## Ba4Cu2AsP (#10)
HISS results
remark: doubtful
mean electron effective mass: 0.36 m_e

## Fr4BiAsSb4 (#42)
PBEsol results
remark: doubtful: the gap is so narrow that the bands may be inverted
mean electron effective mass: 0.50 m_e

## In4GaP5 (Imm2)
optB88-vdW results
mean electron effective mass: 0.06 m_e

## KLaSeTe (#160)
LDA results
mean electron effective mass: 0.53 m_e

## ZnIn2S2Te2 (P1)
optB86b-vdW results
mean electron effective mass: 0.13 m_e

## Be3Mg5S6Se2 (#156)
PBEsol results
remark: doubtful
mean electron effective mass: 0.32 m_e

## SrCaCd4Se6 (C2)
PBEsol results
mean electron effective mass: 0.10 m_e

## Ba2AuAlO4 (#123)
r²SCAN results
remark: doubtful
mean electron effective mass: 1.00 m_e

## NaAlSe2 (#160)
PBEsol results
mean electron effective mass: 0.40 m_e

## MgHgS2 (#160)
r²SCAN results
mean electron effective mass: 0.14 m_e

## PbAg2Se2 (#164)
revTPSS results
remark: doubtful: the gap is so narrow that the bands may be inverted
mean electron effective mass: 0.12 m_e

## YHCl2 (P63/mmc)
r²SCAN+D3(BJ) results
mean electron effective mass: 1.58 m_e

## Mg2Cd2ZnSe5 (#119)
LDA results
mean electron effective mass: 0.10 m_e

## Zr2Sn3S4Se6 (#156)
BEEF-vdW results
mean electron effective mass: 0.54 m_e

## CaCdZnS3 (#8)
LDA results
mean electron effective mass: 0.22 m_e

## Rb2Cd2OSe2 (#12)
PBEsol results
mean electron effective mass: 0.19 m_e

## BiAsSeTe2 (R-3m)
SCAN+rVV10 results
remark: doubtful: the gap is so narrow that the bands may be inverted
mean electron effective mass: 0.08 m_e

## Pb4CdSTe4 (#160)
TASK results
mean electron effective mass: 0.17 m_e

## BePb3S4 (#121)
PBEsol results
mean electron effective mass: 0.89 m_e

## YNaSTe (#65)
r²SCAN+D3(BJ) results
mean electron effective mass: 0.37 m_e

## Mg2HgZn5S8 (#156)
PBEsol results
mean electron effective mass: 0.19 m_e

## Li2ReBr5Cl (#1)
rVV10 results
remark: not the ground state; doubtful
mean electron effective mass: 1.77 m_e

## Mg3HfTi2N6 (#12)
LAK results
remark: doubtful
mean electron effective mass: 0.47 m_e

## magnesium hexafluorotitanate (#12)
LDA results
remark: doubtful
mean electron effective mass: 6.89 m_e